## orthorhombic Rh6Zn5Al (Cmmm)
r2SCAN meta-GGA results
width of hyperbolic range: 0.00 eV
mean interband ε2 from 800 to 2500 nm: 14

## tetragonal Hf4IrPd (P4/mcc)
r2SCAN meta-GGA results
width of hyperbolic range: 0.00 eV
mean interband ε2 from 800 to 2500 nm: 57

## tetragonal Mg4RhIn3 (P4/mmm)
r2SCAN meta-GGA results
width of hyperbolic range: 0.00 eV
mean interband ε2 from 800 to 2500 nm: 41

## hexagonal SrAu2Zn3 (P6/mmm)
r2SCAN meta-GGA results
width of hyperbolic range: 0.00 eV
mean interband ε2 from 800 to 2500 nm: 30

## orthorhombic La3AuZn3 (Imm2)
r2SCAN meta-GGA results
width of hyperbolic range: 0.00 eV
mean interband ε2 from 800 to 2500 nm: 49

## orthorhombic Ba6Mg5Zn (Cmmm)
r2SCAN meta-GGA results
width of hyperbolic range: 0.00 eV
mean interband ε2 from 800 to 2500 nm: 22

## orthorhombic Sr3Mg2Zn9 (Immm)
r2SCAN meta-GGA results
width of hyperbolic range: 0.00 eV
mean interband ε2 from 800 to 2500 nm: 51

## tetragonal La2Cu4ZnGa3 (P-4m2)
r2SCAN meta-GGA results
width of hyperbolic range: 0.00 eV
mean interband ε2 from 800 to 2500 nm: 38

## orthorhombic Pd8Bi4S (Pmm2)
r2SCAN meta-GGA results
width of hyperbolic range: 0.00 eV
mean interband ε2 from 800 to 2500 nm: 51

## monoclinic Sr3Zn2In4 (C2/m)
r2SCAN meta-GGA results
width of hyperbolic range: 0.00 eV
mean interband ε2 from 800 to 2500 nm: 30

## Sr2IrPdIn4 (Amm2)
r2SCAN meta-GGA results
width of hyperbolic range: 0.00 eV
mean interband ε2 from 800 to 2500 nm: 30

## hexagonal HfIrGe (P-62m)
r2SCAN meta-GGA results
width of hyperbolic range: 0.61 eV
mean interband ε2 from 800 to 2500 nm: 8.3